DFT results

Crystal; Symmetry; Case; Method; Calculated smallest direct gap [eV]
(100)-oriented HgSO4 surface; Pmn2_1, orthorhombic; film 6.6 angstroms in thickness; HSEsol; 3.802